DFT results

Q: What does HSE06@PBE give for orthorhombic B₂InN₃ (Cmcm)?
A: The computed band gap is 2.0 eV.